1. β-Si$_3$N$_4$(0001) with NH$_2$ and NH coverages of 6.0 and 6.0 nm⁻², band of the antisymmetric N-C stretch of CH3 bonded to N (mixed with the rock of CH3 bonded to N; one mode per cell) at the reacting site after the step N-H* + HfCp(NMe2)3 → N-Hf(C5H5)(NMe2)2* + HNMe2, 1.5 nm² cell: GGA-PBEsol (remark: such values missed their lab check in r2SCAN+rVV10; the product may have lower forms) harmonic vibrational frequency 1164 cm⁻¹